Computed values

At the DFT (PBEsol) level, a neutral vacancy on the Bi sublattice (V_{Bi}) in Pd₃Bi₂S₂ in I2₁3 (28-atom supercell) shows a density of states within about 0.4 eV of the Fermi level of 0.326 states/eV per atom.
According to r2SCAN+SOC, Cu substituting for Ti in TiS in P63/mmc (1 in 18) has a density of states within about 0.4 eV of the Fermi level of 0.655 states/eV per atom.
At the DFT-LDA level, Cu incorporated on the Ni sublattice (Cu_{Ni}) (next to 3 Co, 2 Fe and 7 Ni) in FeCo₇Ni₄ in Cm (1 out of 12) shows a density of states within about 0.4 eV of the Fermi level of 1.218 states/eV per atom, a spin polarisation near the Fermi level of -45.50 %, a net spin moment of the cell of 47.32 μB and a largest spin moment on one atom of 2.473 μB.
At the DFT (PBEsol) level, MgLa₂Sn₉ in P4/mmm shows a density of states within about 0.4 eV of the Fermi level of 0.502 states/eV per atom.
According to DFT (PBEsol), K incorporated on the Ba sublattice (K_{Ba}) in cubic perovskite BaMoO₃ (K doping level: 12.5%) (remark: doubtful) has a density of states within about 0.4 eV of the Fermi level of 0.350 states/eV per atom.
At the HSEsol level, Sb incorporated on the S sublattice (Sb_{S}) (site 2 of 4) in Ta₂WMoS₈ in P-6m2 (Sb doping level: 12.5%) shows a density of states within about 0.4 eV of the Fermi level of 0.342 states/eV per atom.
At the DFT-LDA level, Pb incorporated on the Sn sublattice (Pb_{Sn}) (site 2 of 3) in Ca₂AgZn₃Sn₄ in C222 (1 out of 12) shows a density of states within about 0.4 eV of the Fermi level of 0.238 states/eV per atom.
At the DFT (PBEsol) level, a neutral vacancy on the Al sublattice (V_{Al}) (site 1 of 2) in In₂Al₂N₃P in P3m1 (32-atom supercell) shows a density of states within about 0.4 eV of the Fermi level of 0.189 states/eV per atom.
According to SOGGA, neutral vanadium on the Ta site in Ta₂Nb₂VN₅ in P-6m2 (40-atom supercell) has a density of states within about 0.4 eV of the Fermi level of 0.163 states/eV per atom.
According to r2SCAN meta-GGA, a neutral B interstitial in Hf2MoRu in P4/mmm (32-atom cell) has a density of states within about 0.4 eV of the Fermi level of 0.715 states/eV per atom.
According to SOGGA, Pd₃ZnIn₂ in P4/mmm has a density of states within about 0.4 eV of the Fermi level of 0.383 states/eV per atom.
According to HSE06+D3(BJ), PS₂ in P-3m1 has a density of states within about 0.4 eV of the Fermi level of 0.296 states/eV per atom.
At the TASK level, a neutral vacancy on the Se sublattice (V_{Se}) (site 4 of 5) in TaSn₂SSe₅ in P3m1 (36-atom supercell) shows a density of states within about 0.4 eV of the Fermi level of 0.239 states/eV per atom.
At the r2SCAN meta-GGA level, Fe5Co2Ni5 in C2/m shows a density of states within about 0.4 eV of the Fermi level of 0.647 states/eV per atom, a spin polarisation near the Fermi level of -59.38 % and a largest spin moment on one atom of 3.044 μB.
According to DFT (PBEsol), Pt incorporated on the Si sublattice (Pt_{Si}) (site 3 of 3) in β′-Mg₉Si₅ (1 out of 10) has a density of states within about 0.4 eV of the Fermi level of 0.237 states/eV per atom.
At the revTPSS level, a neutral vacancy on the In sublattice (V_{In}) in Hf₄InGeN₂ in P-6m2 (32-atom supercell) shows a density of states within about 0.4 eV of the Fermi level of 0.430 states/eV per atom.